the study of doping limits (r2SCAN+rVV10, against HSE06's band edges) gives Ag<sub>2</sub>CdGeTe<sub>2</sub>Se<sub>2</sub> [C2] an upper limit of the Fermi level under n-type doping, measured down from the CBM of 0.26 eV and a p-type dopability limit above the valence band edge of 0.21 eV. r2SCAN, for its lowest face gives Gd<sub>2</sub>BiN [P4/nmm] a surface energy of 0.38 J m-2 and a work function of 3.87 eV.